Formula	Symmetry	Functional	Electrons per atom (filled shells, Ba 5p)	Band centre from the Fermi level (filled shells, Ba 5p) [eV]	Electrons per atom (filled shells, Cu 3d)	Band centre from the Fermi level (filled shells, Cu 3d) [eV]	Electrons per atom (filled shells, Ag 4d)	Band centre from the Fermi level (filled shells, Ag 4d) [eV]
Ba8Cu2Ag	#12	r²SCAN	6.0	-14.72	9.9	-3.00	9.9	-5.20